At the HSE06-D3(BJ)//r2SCAN+rVV10 with a CCSD(T) cluster correction level, the reaction O-AlMe2* + tBuOH → O-AlMe(OtBu)* + CH4 (co-reactant's ligand exchange; following O-H* + AlMe3 → O-AlMe2* + CH4; the grafted Al is bonded to one O and one OH of the surface) on α-cristobalite SiO2(101) with a single-silanol density of 4.9 nm⁻² (1.63 nm² cell) (remark: r2SCAN+rVV10 missed its lab check on barriers) shows a transition-state energy above the adsorbed reactants of 1.03 eV, an ETS relative to the separated reactants of -0.07 eV and a reverse barrier height measured from the adsorbed product state of 1.38 eV.
At the RPBE//r2SCAN+rVV10 level, the reaction CH3* + H* → CH4(g) (recombinative desorption) at the two atoms of one dimer (Ge-CH3 and Ge-H) on Cl-terminated Ge(001)-(2×1) except at the reaction site (2.56 nm² cell) (remark: r2SCAN+rVV10 missed its lab check on barriers) shows an activation energy from the start of the reaction path of 2.14 eV and a reverse reaction barrier relative to the adsorbed product state of 1.62 eV.
At the r2SCAN+rVV10 level, the reaction SiHCl3(g) → SiCl3* + H* (dissociative adsorption) at facing atoms of two dimer rows (bare Si and bare Si) on bare Si(001)-2×1 (2.36 nm² cell) (remark: this method missed its lab check on barriers; a bare dimer is flat rather than buckled in some state; a spin crossing wasn't calculated) shows a transition-state energy above the adsorbed reactants of 0.82 eV, an ETS relative to the separated reactants of 0.39 eV, a ΔE‡_rev of 2.63 eV and an overall Ea (max. rise from any state to a later state) of 0.82 eV.